DFT results

crystal & space group & functional & remark & result & measured \\
\hline
Ta4WRe5 & R-3m & PBE & - & formation energy -0.3 eV per atom & - \\
Ba2RhIrN2 & I4/mmm & r2SCAN+rVV10 & - & formation energy -0.7 eV per atom & - \\
K2HfIrO6 & Fm-3m & r²SCAN & - & formation energy -2.1 eV per atom & - \\
FeVO4 & P31c & r2SCAN+U & - & formation energy -2.0 eV per atom & FeVO4 (P-1): formation enthalpy = -277.72 kcal/mol (298 K) \\
Co2MnO4 & Imma & r²SCAN & - & volume 10 Å³ per atom & - \\
Ca2Pt9B4 & P-3m1 & r²SCAN & - & volume 16 Å³ per atom & - \\
Rb2MgNiBr6 & P4/mmm & r2SCAN+rVV10 & - & largest atomic moment 1.47 μB; magnetisation 0.00 T; lead of parallel spins over the best other order -199 meV per magnetic atom & - \\
Ta2VRu3 & Cmmm & PBE & - & formation energy -0.3 eV per atom & - \\
freboldite (CoSe) & - & r²SCAN & - & largest atomic moment 1.53 μB; magnetisation 0.52 T; size of the spin polarisation at Fermi level 6 %; lead of parallel spins over the best other order 12.8 meV per magnetic atom & - \\
Tm3Pt & Pnma & r²SCAN & 4f moments left out; the magnetic order is undecided & largest atomic moment 0.04 μB; magnetisation 0.05 T; size of the spin polarisation at Fermi level 17 %; lead of parallel spins over the best other order 3 meV per magnetic atom & - \\
MgO & F-43m & r²SCAN & - & formation energy -2.8 eV per atom & MgO (phase not stated): formation enthalpy = -601.7 kJ/mol, or -3.1181 eV/atom (298 K, macrocrystalline) \\
NiRuF6 & R-3 & HSE06 & - & theoretical least direct gap 2.46 eV & - \\